| Compound | System | Method | Remark | E<sub>ad</sub> (negative values indicate attraction to the surface) [eV] |
|---|---|---|---|---|
| Hf(NEtMe)4 adsorbed on α-cristobalite SiO2(101) with 4.9 single silanols per nm² | coverage 0.61 per nm², intact | ωB97M-V//r²SCAN+rVV10 | the same calculation in r2SCAN+rVV10 missed its lab check; at best metastable, as a reacted form is lower in r2SCAN+rVV10 | -1.09 |